Computed values

With DFT-PBEsol, we obtain for Sn2Ru in I4/mcm (r2SCAN structure) a product ρλ of resistivity and mean free path (constant mean free path, along a) of 9.71 ×10⁻¹⁶ Ω m², a product ρλ of resistivity and mean free path (constant mean free path, along c) of 13.4 ×10⁻¹⁶ Ω m² and a product ρλ of resistivity and mean free path (constant mean free path, from the conductivity's mean over directions) of 10.7 ×10⁻¹⁶ Ω m².